Crystal	Symmetry	Case	Method	Remark	Result
MgMnO2	C2/m	neutral Mg vacancy, 32-atom cell	SOGGA11	-	total spin moment ms of the cell 2 μ_B; maximum atom-resolved spin moment 4.401 μ_B
PuRu	No. 221	(110) face, t_film = 11.7 Å	LDA	doubtful: it includes the strain energy of another functional's geometry	surface energy σ 1.5 J/m^2
Sr2PdAuIn4	No. 38	(010) face, t_film = 4.6 Å	r²SCAN+SOC	-	calculated band gap 0.0 eV
Rh8Co	No. 139	(100) face, t_film = 8.0 Å	PBEsol	not the ground state	surface energy σ 2.8 J/m^2
Pd3Zn2Al2	No. 166	(0001) face, t_film = 6.8 Å	optB86b-vdW	doubtful: it includes the strain energy of another functional's geometry	surface energy σ 1.4 J/m^2
LiRuO3	No. 161	(11-20) face, t_film = 5.0 Å	PBEsol+DMFT	-	largest lasting magnetic moment of any d shell in the paramagnetic regime 0.686 μ_B; instantaneous d-shell moment (maximum over sites) 1.808 μ_B; quasiparticle mass renormalisation 1.629
SrCu2Se2	No. 164	(11-20) face, t_film = 10.3 Å	PBEsol	-	ionization energy 3.7 eV
RaCd2P2	No. 164	(11-20) face, t_film = 4.4 Å	PBEsol	-	surface energy σ 0.6 J/m^2
IrCo6	No. 187	iron substitutional on iridium (Fe_Ir), doped with 25% iron	PBEsol	-	near-Fermi-level density of states (DOS, window half-width ≈ 0.4 eV) 1.113 states/eV per atom; spin polarization around the Fermi energy -30.43 %; total spin moment ms of the cell 41.17 μ_B; maximum atom-resolved spin moment 2.461 μ_B
Y8Ge3TeSe4	No. 166	-	LDA	-	near-Fermi-level density of states (DOS, window half-width ≈ 0.4 eV) 0.267 states/eV per atom
SrTiSn3	P63/mmc	(11-20) surface, 6.9 Å film	r²SCAN	-	WF 4.2 eV
CrCuMn2O4F4	No. 71	-	r²SCAN	doubtful: it includes the strain energy of another functional's geometry	formation energy -2.1 eV per atom
BaSrPd2Ga2	No. 164	neutral native barium interstitial (Ba_i), 24-atom simulation cell, with respect to the elemental phases	vdW-DF-C09	doubtful: it includes the strain energy of another functional's geometry	E_form 1.4 eV
Y3CuO6	P-1	-	HSE06	-	calculated smallest direct gap 2.563 eV
L12 NbRu3	-	cadmium substitutional on niobium (Cd_Nb), on 1 of 8 sublattice sites	HSE06	doubtful	substitutional energy 3.5 eV
Sr9In3O2	No. 164	neutral indium-on-strontium antisite (In_Sr) (12-fold site), supercell of 28 atoms	vdW-DF3-opt1	-	near-Fermi-level density of states (DOS, window half-width ≈ 0.4 eV) 0.769 states/eV per atom
InGaAl4Sb6	No. 1	neutral antimony vacancy (V_Sb) (site 5 of 6), 24-atom simulation cell, with respect to the elemental phases	PBEsol	-	E_form 2.7 eV
Cu7Au	No. 187	-	PBEsol	-	formation energy 0.0 eV per atom
FeRhNi6	No. 123	-	PBEsol	-	near-Fermi-level density of states (DOS, window half-width ≈ 0.4 eV) 1.284 states/eV per atom; spin polarization around the Fermi energy -47.57 %; maximum atom-resolved spin moment 2.891 μ_B
Pt5In2	No. 66	-	r²SCAN+SOC	-	calculated band gap 0.0 eV
lanthanum aluminate (LaAlO3)	No. 15	(010) face, t_film = 9.8 Å	PBEsol+D3	-	ionization energy 5.3 eV
Y8GaAl2	P-1	neutral Y vacancy (next to 3 Al, 1 Ga and 7 Y), 33-atom cell, from the pure elements	mBEEF	doubtful: it includes the strain energy of another functional's geometry	E_form 1.1 eV
Rb2LiAs	No. 63	-	OFR2	doubtful: it includes the strain energy of another functional's geometry	formation energy -0.5 eV per atom
Ag4Al	No. 87	(110) face, t_film = 9.0 Å	LDA	doubtful: it includes the strain energy of another functional's geometry	surface energy σ 1.4 J/m^2
Rb4ZnP2	No. 166	-	PBEsol	-	elastic tensor component C33 39.21 GPa; elastic tensor component C44 4.72 GPa; maximum phonon frequency at Γ (simulation cell) 407.4 cm-1; polycrystalline Poisson's ratio ν (Hill average) 0.297; polycrystalline longitudinal elastic wave velocity vl 2.980 km/s; transverse sound velocity vt of the polycrystalline aggregate 1.602 km/s
Ba3Cu4Sb4	C2/m	-	PBEsol	-	near-Fermi-level density of states (DOS, window half-width ≈ 0.4 eV) 0.257 states/eV per atom; GH 30.41 GPa; Hill-averaged Young's modulus 77.09 GPa; polycrystalline Poisson's ratio ν (Hill average) 0.267; polycrystalline longitudinal elastic wave velocity vl 3.754 km/s; transverse sound velocity vt of the polycrystalline aggregate 2.115 km/s
MgZn2CoF8	No. 2	-	r²SCAN+rVV10	-	maximum atom-resolved spin moment 2.767 μ_B
Ga5N2As2Sb	No. 160	silicon substitutional on arsenic (Si_As) (site 1 of 2), on 1 of 8 sublattice sites	MS1	doubtful: it includes the strain energy of another functional's geometry	substitutional energy 1.2 eV
GdCu	Pm-3m	(110) surface, 9.7 Å film	PBEsol+SOC	-	WF 3.1 eV
KSrNb2O6F	No. 71	neutral niobium vacancy (V_Nb), supercell of 44 atoms	HLE16	-	total spin moment ms of the cell 0.999 μ_B; maximum atom-resolved spin moment 0.338 μ_B
CaNi4Sb2	No. 140	(101) face, t_film = 13.5 Å	r²SCAN-L	-	near-Fermi-level density of states (DOS, window half-width ≈ 0.2 eV) 0.739 states/eV per atom
CuFe2S3	Pnma	-	BEEF-vdW	-	near-Fermi-level density of states (DOS, window half-width ≈ 0.4 eV) 0.707 states/eV per atom